Simulation summary

ThSbSe (P4/nmm) by r2SCAN+SOC -> density of states within about 0.4 eV of the Fermi level 0.479 states/eV per atom
fluorite-type CoSi2 (Fm-3m) by revPBE -> density of states within about 0.4 eV of the Fermi level 0.345 states/eV per atom
Si₇C (P4̄3m), substitutional boron on the carbon site, site fraction 1/4 by r2SCAN meta-GGA (remark: doubtful) -> density of states within about 0.4 eV of the Fermi level 0.132 states/eV per atom
Si₅C (I4̄m2) by r2SCAN meta-GGA -> density of states within about 0.4 eV of the Fermi level 0.049 states/eV per atom
L10 MnGa, substitutional molybdenum on the manganese site, +1.5% equibiaxial strain parallel to (001), Mo doping level 12.5% by DFT (PBEsol) -> density of states within about 0.4 eV of the Fermi level 0.580 states/eV per atom, spin polarisation near the Fermi level -19.41 %, net spin moment of the cell 17.88 μB, largest spin moment on one atom 2.533 μB
LaPt₅ (P6/mmm) by SCAN -> density of states within about 0.4 eV of the Fermi level 0.627 states/eV per atom
3R-CaSi2 (R-3m), neutral C interstitial, under -1.2% of biaxial strain in the (0001) plane, 48-atom cell by DFT (PBEsol) -> density of states within about 0.4 eV of the Fermi level 0.211 states/eV per atom
HfPdBi (I4mm) by r2SCAN meta-GGA -> density of states within about 0.4 eV of the Fermi level 0.477 states/eV per atom
ordered MnSi₀.₇₅Ge₀.₂₅ (R3) by AM05 -> density of states within about 0.4 eV of the Fermi level 0.839 states/eV per atom, largest spin moment on one atom 1.009 μB
W3MoTe8 (Pm), Bi substituting for Te (site 6 of 8), 12.5% Bi by optB86b-vdW -> density of states within about 0.4 eV of the Fermi level 0.374 states/eV per atom
Co₂NiRuSi₈ (Pmm2) by DFT (PBE) -> density of states within about 0.4 eV of the Fermi level 0.370 states/eV per atom
ordered Ga₀.₅Al₀.₅P₀.₅Sb₀.₅ (R3m), substitutional germanium on the gallium site, site fraction 1/7 by DFT (PBEsol) -> density of states within about 0.4 eV of the Fermi level 0.145 states/eV per atom
CoWP (Pnma) by r2SCAN meta-GGA -> density of states within about 0.4 eV of the Fermi level 0.579 states/eV per atom
Ta (Im-3m) by DFT (PBE) -> density of states within about 0.4 eV of the Fermi level 1.291 states/eV per atom
magnesium (Fm3̄m) by r2SCAN+D3(BJ) -> density of states within about 0.4 eV of the Fermi level 0.426 states/eV per atom
WRh₃ (P6₃/mmc), neutral tungsten vacancy, 24-atom supercell at +1% (0001) epitaxial strain by AM05 -> density of states within about 0.4 eV of the Fermi level 0.900 states/eV per atom
C15 ZrV₂, neutral zirconium vacancy, supercell size: 24 atoms by LAK -> density of states within about 0.4 eV of the Fermi level 1.354 states/eV per atom
Pt₃Zn₃Al₂ (Pm) by DFT (PBEsol) -> density of states within about 0.4 eV of the Fermi level 0.289 states/eV per atom
Si₂CGe (P3m1) by GFN1-xTB (tight binding) -> density of states within about 0.4 eV of the Fermi level 0.078 states/eV per atom
Ag₅CuSn₂ (Pm), substitutional gold on the silver site (site 1 of 5), site fraction 1/20 by DFT (PBE) -> density of states within about 0.4 eV of the Fermi level 0.264 states/eV per atom
AgAl (P3m1), Au substituting for Ag (site 1 of 4), 1 in 16 by DFT (PBEsol) -> density of states within about 0.4 eV of the Fermi level 0.324 states/eV per atom
InAl₅As₆ (P3̄m1), neutral interstitial fluorine, supercell size: 36 atoms by RPBE -> density of states within about 0.4 eV of the Fermi level 0.213 states/eV per atom
NbO (Pm-3m) by DFT-LDA -> density of states within about 0.4 eV of the Fermi level 0.391 states/eV per atom
NbW₃S₈ (Pmm2), neutral sulfur vacancy (site 3 of 4), supercell size: 24 atoms by PBE+D3(BJ) -> density of states within about 0.4 eV of the Fermi level 0.239 states/eV per atom